First-principles data

Cs2Al2Sb2O7 in P-3m1, trigonal was studied in GW (G0W0 from r2SCAN), where its calculated minimum direct band gap equals 6.07 eV, its renormalisation factor Z at the valence-band maximum equals 0.80, its renormalisation factor Z at the conduction-band minimum equals 0.84, its calculated band gap with SOC equals 5.99 eV and its calculated SOC-corrected minimum direct gap equals 6.06 eV.